GGA-PBEsol gives V2NbCo3 (space group P4/mmm) a net spin moment of 0.45 μB per atom. MACE-MPA-0 (machine-learned potential) gives CdIn7 (space group Fm-3m) a ΔEf of 0.01 eV atom⁻¹. Stillinger-Weber (force field) predicts that Cd3HgS2Se2 (space group R3m) (+1.6% biaxial strain parallel to (11-20), zero out-of-plane strain) has a ΔE vs. the undeformed cell of 5.685 meV per atom and a mean in-plane stress (negative in compression) of 2.112 GPa. N12 predicts that TiPo (space group P63/mmc) (remark: doubtful: the average over energy may be far from the value at the Fermi level itself, and can even change the other way) has a near-Fermi-level density of states (DOS, window half-width ≈ 0.2 eV) of 0.877 states/eV per atom. HSE06 hybrid DFT gives Hf3Ru4Zn (space group R-3m) (+3% biaxial strain parallel to (0001)) a calculated E_gap of 0.00 eV. GGA-PBEsol gives Re3Pt12Ni (space group P4/mmm) a net spin moment of 0.05 μB per atom. GLLB-SC gives ordered Ga0.5Al0.5P (space group P3m1) an electron effective mass m* of 0.29 m0. PET-OMat-S (machine-learned potential) gives Na2Li2IrO4 (space group C2/m) a Hill shear modulus of 48.38 GPa, an isotropic Young's modulus in the Voigt–Reuss–Hill (VRH) scheme of 119.0 GPa, a ν_VRH of 0.230, a vL (polycrystal) of 5.235 km/s, a speed of sound (shear waves, polycrystal) of 3.102 km/s and a θD from the mean sound velocity of 451.8 K.